First-principles data

Q: What does HSE06 give for isolated platinum adatom on an unsupported 2H-MoSe₂ monolayer (remark: a hybrid suits the metal reservoir poorly; not checked against measurements)?
A: The uncharged-defect formation energy (μ_Pt from bulk fcc Pt) is 2.68 eV.

Task: estimate the HSE06 on r²SCAN geometries result for an O atom (neighbours Ga at 1.86 Å (which has 4 O), Ga at 1.88 Å (3 O), Zn at 1.97 Å (4 O); 2.87 Å from the defect) at an O vacancy (charge +1; the missing O was bonded to 2 Ga and 1 Zn; nearest metals Ga at 1.7 Å, Zn at 2.9 Å, Ga at 3.0 Å, Ga at 3.1 Å and Ga at 3.3 Å) in amorphous oxide with a metal composition of In:Ga:Zn = 1:3:2 (remark: a learned potential made the glass; this form is never the stable one in HSE06).
Answer: local s spin magnetization inside the PAW sphere 0.009 electrons and spin-up minus spin-down p occupancy of the atom's PAW sphere 0.050 electrons

Q: What does rev-vdW-DF2 give for subsurface interstitial C under the Al/Sc-terminated Al3Sc(111) surface (1.1 C atoms/nm², most stable site up to 2.15 Å deep)?
A: The ν_min(C) (lowest of 3 modes, fixed host) is 507 cm-1, the median of the three carbon vibration frequencies in the rigid-lattice approximation is 524 cm-1 and the wavenumber ν̃ of the highest of three localised carbon vibrations in a static lattice is 583 cm-1.

Q: What does PBE0-D3(BJ)/SMD//B3LYP-D4 give for the aqueous cleavage of the Si-O bond of Si(OH)3-OB(OH)3⁻ (a cluster model of borosilicate glass) by acid hydrolysis with H3O⁺ (with 3 extra explicit water molecules and 1 M etchant, via an associative route) (remark: this method missed its lab check)?
A: The maximum Gibbs energy rise from the reactants or any minimum to a later transition state at 25 °C is 65.2 kJ mol⁻¹ and the base-10 logarithm of the per-bond Eyring rate in s⁻¹ at 25 °C and an etchant concentration of 1 mol L⁻¹ is 1.4.